Simulation summary

Calculations on antisite mixing between the sublattices of orthorhombic AlCu3 in Pmmn (chemical long-range order 0.75 on a scale from 0 for random to 1 for ordered) with PBEsol yield an RMS atomic displacement from lattice sites of 0.06 Å and a largest principal strain against the perfect crystal at equal volume (in any cell, uncertain by up to 2 points) of 0.4 %.

With HSE06-D3(BJ)//r2SCAN+rVV10, we obtain for the reaction H* + H* → H2(g) (recombinative desorption) at the two atoms of one dimer (Si-H and Si-H) on H-terminated Si0.25Ge0.75(001)-(2×1), pseudomorphically strained to Si (−3.0%) (cell cross-section 2.36 nm² parallel to the surface) (remark: not checked against measurements; one random arrangement of the alloy) a net reaction energy to the desorbed, separated products of 2.15 eV, a ΔE(ads. products), pre-desorption reaction energy of 2.07 eV and a desorption energy E_des (gaseous product) of 0.08 eV.

With HSE06 on r2SCAN geometries, we obtain for vacancy-mediated migration of tungsten in tetragonal Nb4N3 in I4/mmm (substituting for Nb, as a complex with a vacant Nb site) (remark: not checked against measurements; a hybrid on so coarse a k-mesh is unreliable in a metal; activation energies built on it missed their lab check) an in-plane migration barrier, (001) plane of 3.98 eV and a highest saddle-point energy for solute jumps, relative to the most stable solute–vacancy pair of 3.98 eV.

Calculations on the CH3CHC(O)CHCHCHCH* + O* → CH3CHC(O)CHCHCHC* + OH* step on the (111) surface of Rh with optB88-vdW//rev-vdW-DF2 (remark: not checked against measurements) yield a ΔE of reaction with adsorbates at infinite separation of 0.20 eV.